{"compound": "the gas-phase dissociative ionization e⁻ + WClBr2 → WClBr + Br⁺ + 2 e⁻", "method": "PBE0-D3(BJ)//ωB97X-D3(BJ)", "remark": "not checked against measurements; a ground state's spin is unsure", "thermochemical threshold E_th(0 K) [eV]": 15.57}
{"compound": "gas-phase dissociative electron attachment e⁻ + HfCp2(OMe) → HfCp2 + OCH3⁻", "method": "PBE0-D3(BJ)//ωB97X-D3(BJ)", "remark": "not checked against measurements; a ground state's spin is unsure", "thermochemical threshold E_th(0 K) [eV]": 3.45}
{"compound": "gas-phase ion-pair dissociation e⁻ + CrO2F → CrOF⁺ + O⁻ + e⁻", "method": "ωB97M-V//ωB97X-D3(BJ)", "remark": "not checked against measurements; unsure, as CCSD(T) disagrees", "thermochemical threshold E_th(0 K) [eV]": 12.16}
{"compound": "the gas-phase dissociative ionization e⁻ + SnCl3(OtBu) → SnCl2(OtBu) + Cl⁺ + 2 e⁻", "method": "B2GP-PLYP-D3(BJ)//ωB97X-D3(BJ)", "remark": "not checked against measurements", "thermochemical threshold E_th(0 K) [eV]": 16.44}
{"compound": "gas-phase negative ion formation via e⁻ + WFCl → WF + Cl⁻", "method": "PBE0-D3(BJ)//ωB97X-D3(BJ)", "remark": "not checked against measurements; includes a large, rough spin-orbit shift; a ground state's spin is unsure", "thermochemical threshold E_th(0 K) [eV]": 1.05}
{"compound": "the gas-phase dissociative electron attachment e⁻ + ZnH(SiMe3) → ZnH⁻ + SiMe3", "method": "ωB97M-V//ωB97X-D3(BJ)", "remark": "not checked against measurements", "thermochemical threshold E_th(0 K) [eV]": 2.11}
{"compound": "the gas-phase dissociative ionization e⁻ + Ru(CO)4(SMe2) → Ru(CO)3(SMe2) + CO⁺ + 2 e⁻", "method": "B2GP-PLYP-D3(BJ)//ωB97X-D3(BJ)", "remark": "not checked against measurements", "thermochemical threshold E_th(0 K) [eV]": 15.29}
{"compound": "Co(CO)3 + H⁺ + 2e⁻ channel in the electron ionization of gas-phase CoH(CO)3", "method": "B2GP-PLYP-D3(BJ)//ωB97X-D3(BJ)", "remark": "not checked against measurements; the double hybrid and the other functionals disagree; spin-contaminated", "thermochemical threshold E_th(0 K) [eV]": 17.05}